r²SCAN+rVV10 run on α-cristobalite SiO2(101) surface with 4.9 single silanol groups per nm², band of the rock of CH3 bonded to Si (the highest in wavenumber of 3 such; 3 modes per cell) at the reacting site before the step O-SiMe3* + [AlMe2(OiPr)]2 → O-Al2Me3(OiPr)2* + SiMe4 (earlier: SiMe3(NMe2) binds at O-H and loses NMe2 as HNMe2), 1.6 nm² cell (remark: such values missed their lab check in r2SCAN+rVV10) finished: intensity-weighted mean harmonic frequency = 856 cm-1, harmonic wavenumber with deuterium substituted for hydrogen = 750 cm-1
r²SCAN+rVV10 run on uncovered (0001) face of ruthenium, band of the torsion of CH3 bonded to N (the higher in wavenumber of 2 such; 6 modes per cell) at the reacting site after the step Ta(NMe2)5 → Ta(NMe2)4* + NMe2*, 1.0 nm² cell (remark: such values missed their lab check in r2SCAN+rVV10; the product may have lower forms) finished: lower end of the band's harmonic frequency range = 345 cm-1, maximum harmonic wavenumber among the band's modes = 445 cm-1
r²SCAN+rVV10 run on 2-atom Pd nanocluster on a single-layer 1T-HfS2 nanosheet, lowest form found, unreacted with the surface (remark: this method missed its lab check; rests on an intact structure that is metastable against reacting with the surface) finished: energy gain per atom on clustering of isolated adatoms (positive if clustering is favourable) = -0.28 eV, E_detach (one atom to an isolated adatom) = -0.57 eV, cluster binding energy per atom with respect to atoms in vacuum (> 0 if bound) = 3.39 eV
r²SCAN run on InP [F-43m], (100) surface, 20.7 Å slab, with a stepped cut in a cell of 5.91 × 5.91 Å, for the P atom 0.26 Å below the outermost atom (remark: the clean faces are a reconstruction, which may need heat to form; may depend on the slab's thickness) finished: partial charge from Bader analysis = -0.76 e, minimum P-In distance = 2.385 Å
r²SCAN on HSE06 geometries run on 4H-SiC [P63mc, hexagonal], point defect Os_Si, 4H polytype, charge +1, spin 1/2, on the quasi-cubic site of Si, about Cs symmetry finished: total spin-up minus spin-down population of the C atoms = 0.23 electrons, total spin-up minus spin-down population of the Os atoms = 0.61 electrons, total spin-up minus spin-down population of the Si atoms = 0.17 electrons
r²SCAN+rVV10 run on Ge(110), each top Ge atom capped by one H, after adsorption of 2.9 HCl nm⁻², 1.36 nm² cell (remark: a rebuilt layer, which a real surface needn't reach) finished: pre-modification mean Bader charge of surface Ge that becomes bonded to 1 added H = 0.15 e, final-state mean Bader charge of surface germanium bonded to 1 added H = 0.48 e, mean Ge–Ge back-bond length before modification, for back bonds that stay intact, surface Ge bonded to 1 of the added H = 2.441 Å, mean Ge–Ge back-bond length after modification, intact back bonds of surface Ge bonded to 1 added H = 2.427 Å
RPBE run on TaC [Fm-3m, cubic], in tension along [110], other stresses relaxed (remark: past the first instability in r2SCAN) finished: true stress at 25% elongation = 53.1 GPa, true stress at 27.5% elongation = 54.4 GPa, true stress at 30% elongation = 55.8 GPa, true stress at 32.5% elongation = 56.9 GPa, true stress at 35% elongation = 57.4 GPa, true stress at 37.5% elongation = 57.4 GPa
r²SCAN+rVV10 on rescaled rev-vdW-DF2 geometries run on Pt in place of one Ta atom 3.3 Å below the N-terminated ε-TaN(10-11) surface (remark: the same calculation in rev-vdW-DF2 missed its lab check on pure metals) finished: formation energy of substitutional Pt on the Ta site (referenced to the elemental solids) = 4.09 eV
HSE06 run on GaP, diffusion of gallium-site yttrium via gallium vacancies, path: the lowest for long-range travel, charge -3 (remark: not checked against measurements) finished: migration energy barrier = 2.53 eV, volume of migration, defined as +∂Em/∂p = 0.5 Å³, lowest slope of migration energy vs. tensile biaxial strain in the (001) plane among hop orientations = -60 meV/%, dE_m/dε for in-plane biaxial strain, (001) plane (ε > 0 in tension, max. over orientations) = 79 meV/%, minimum strain derivative of the migration barrier over orientations, uniaxial stress along [110] (tensile strain positive) = -39 meV/%, largest (most positive) strain coefficient of the migration energy among orientations, under uniaxial tension along [110] = 89 meV/%
r²SCAN run on orthorhombic Pmc2₁ MgZnO2 with Si at 1.3×10²¹ cm⁻³ on 6.25% of Mg sites, ordered alloy, periodic array of neutral dopants, at the undoped r2SCAN lattice, no spin-orbit coupling (remark: the same calculation in HSE06 missed its lab check) finished: theoretical Eg(doped) − Eg(undoped), taken between host-like band edges = -0.129 eV
r²SCAN run on amorphous phase of In-Ga-Zn-O with 4:2:3 cation stoichiometry, O atom (neighbours Ga at 1.93 Å (which has 3 O), Zn at 2.06 Å (5 O), In at 2.11 Å (6 O), In at 2.30 Å (6 O); 3.07 Å from the defect) at an O vacancy (charge 0; the missing O was bonded to 1 In, 1 Ga and 1 Zn; nearest metals Ga at 1.7 Å, Zn at 1.9 Å, In at 2.4 Å, Zn at 3.0 Å and Zn at 3.5 Å) (remark: such values missed their lab check; a learned potential made the glass) finished: ¹⁷O QCC (C_Q) = -2.14 MHz, quadrupolar asymmetry parameter ηQ = 0.68
r²SCAN+rVV10//rev-vdW-DF2 run on HCOOH* → COOH* + H* on Ir(111) with 2.5 Me-amd per nm², 1.61 nm² cell, Me-amd: N,N'-dimethylacetamidinate (remark: not checked against measurements) finished: reaction energy E_rxn, non-interacting separate adsorbates = -0.75 eV
ωB97X-D3(BJ) run on intermediate of the gas-phase ligand exchange Cu(dmap)2 + SiH3N(CH3)2 → Cu(N(CH3)2)(dmap) + SiH3OCH(CH2N(CH3)2)(CH3), doublet, with both the old and the new bonds; dmap: 1-dimethylamino-2-propoxide finished: silicon–oxygen distance for the bond that the reaction forms = 2.00 Å, Si-O Mayer bond order (bond formed by the reaction) = 0.48
HSE06 run on sapphire (Al2O3), N_O–Zn_Al center, charge 0, spin 1, about C1 symmetry, nucleus: O with 4 Al at 1.85 to 2.01 Å, 2.63 Å from the atom with the most spin finished: a_iso(¹⁷O) = -4.71 MHz, electron–nuclear dipolar coupling constant T for ¹⁷O (A∥ = A_iso + 2T) = -4.07 MHz, ¹⁷O quadrupole coupling constant = 2.02 MHz, electric field gradient asymmetry parameter = 0.41, net unpaired spin inside the atomic Voronoi polyhedron = 0.042 electrons, integrated s spin density inside the atomic PAW sphere = 0.001 electrons
a mean-field microkinetic model on r²SCAN+rVV10//rev-vdW-DF2 (worse than guessing on published processes) run on Ni(PF3)4/purge/Si2H6/purge thermal ALD cycle for Ni2Si on δ-Ni2Si(100) (Ni-terminated, axes ordered b < a < c), doses: 10 Pa for 2 s then 100 Pa for 10 s, with 5 s purges (remark: this model missed its lab check; growth from the precursor alone may be false; saturation is unsure, as dense layers rebuild the surface; unlimited, CVD-like growth from an endless supply of gas, off the film's composition; the precursor alone deposits more if its residues can form a compound; not yet steady) finished: net Ni growth per cycle at 400 °C = 1.4 atoms/nm², net Si growth per cycle at 400 °C = 2.9 atoms/nm²
r²SCAN run on amorphous phase of In-Ga-Zn-O with 5:1:6 cation stoichiometry, 12 non-hydroxyl O atoms (those within 4 Å of the defect) at interstitial H (charge +1; as a hydroxyl; nearest metals Zn at 2.4 Å, Ga at 2.5 Å, In at 2.7 Å, In at 2.7 Å and In at 3.0 Å) (remark: not checked against measurements; a learned potential made the glass; includes a lasting rearrangement of the glass; without the cell's charged background, about 0.2 eV higher per unit of positive charge) finished: average defect-induced change in the initial-state O 1s binding energy of the same atoms = 0.03 eV